## dried amorphous SiO2, with strained, exposed Si and 1.4 free OH per nm², surface Si atom (bonded to 4 O, and to N of the adsorbate; 1.5 Å below the adsorbate-free surface's top heavy atom) beside intact adsorbed trisilylamine, coverage 0.69 per nm²
r2SCAN+rVV10 results
remark: one small patch, and a learned potential made the glass; the surface is metastable, as it has a lower form; at best metastable, as a reacted form is lower
Si-O bond length (min): 1.69 Å
maximum bond distance r_max(Si–O): 1.75 Å
length of the Si-N bond to the adsorbed species: 1.90 Å